Compound	Symmetry	System	Method	Remark	Result	experimental value
In$_2$GaAsSb$_2$	P$\bar{4}$m2, #115	-	r2SCAN meta-GGA	-	softest optical mode frequency at q = 0 (negative if unstable) 34.56 1/cm	-
Ga$_5$N$_2$AsSb$_2$	Cm, #8	-	r2SCAN meta-GGA	-	average distance from the Ga site to its first coordination shell 2.048 Å	-
SnSi$_5$P$_6$	Cm, #8	-	r²SCAN+rVV10	-	cell volume per atom 21 Å^3/atom	-
Sn2Mo2SSe7	P3m1	-	rev-vdW-DF2	doubtful: it includes the strain energy of another functional's geometry	formation energy from the elements -0.3 eV/atom	-
Zr$_3$PtRh$_2$Zn$_3$	P$\bar{6}$2m, #189	-	PET-OMat-S (machine-learned potential)	-	cell volume per atom 17 Å^3/atom	-
K$_2$HgSe$_2$	I4/mmm, #139	-	DFT (PBEsol)	-	directionally averaged hole effective mass (harmonic mean) 0.936 m_e	-
RbKTl2S2	Pm	-	DFT (PBEsol)	-	maximum phonon frequency at Γ (simulation cell) 220.0 1/cm; RbTlS–KTlS mixing energy (P3m1 endmembers as reference) 0.619 meV/atom	-
HfCrSi2C4	P3m1	on the lattice of HfMoSi2C4	DFT-LDA	-	DOS near E$_F$ (about ±0.2 eV) 0.238 states/eV per atom; spin polarisation near the Fermi level 1.38 %; max. atomic spin moment m$_s$ 1.780 μ_B	-
BeCN$_2$	I$\bar{4}$2d, #122	-	r2SCAN meta-GGA	-	orientationally averaged electronic relative permittivity ε$_r$,∞ 3.510; directionally averaged long-wavelength refractive index 1.873; linear birefringence (e-ray index minus o-ray index) 0.489	-
TiVW$_2$N$_2$	Imm2, #44	-	DFT (PBEsol)	-	cell volume per atom 11 Å^3/atom	-
AlInSiS	Cc, #9	-	DFT (PBEsol)	-	modulus of rigidity (Hill average) 27.06 GPa; Hill-averaged Young's modulus 70.54 GPa; maximum phonon frequency at Γ (simulation cell) 461.2 1/cm; Al$_2$SiS–In$_2$SiS mixing energy (I$\bar{4}$2d endmembers as reference) -9.495 meV/atom; Hill-averaged Poisson ratio 0.303; v$_L$ (polycrystal) 5.235 km/s	-
CuInGeS$_4$	I$\bar{4}$, #82	+3% (100) biaxial strain	DD-RSH-CAM	-	calculated E$_g$^dir 2.743 eV	-
ordered In$_{0.5}$Al$_{0.5}$GaS$_3$	Cm, #8	-	r2SCAN meta-GGA	-	formation energy from the elements -0.9 eV/atom	-
CaO	-	-3% equibiaxial strain in (111), other strain components zero	DD-RSH-CAM	-	calculated E$_g$^dir 7.324 eV	unstrained CaO (NaCl type, Fm-3m): smallest direct gap = 6.88 eV (single crystal, 2 K, direct gap at X point)
VRuPtAu	Pmmm, #47	-	DFT-LDA	-	calculated bandgap 0.0 eV	-
BaMgAsF	P4/nmm, #129	lattice fixed to that of BaMgPF	N12-SX	-	calculated E$_g$^dir 1.988 eV	-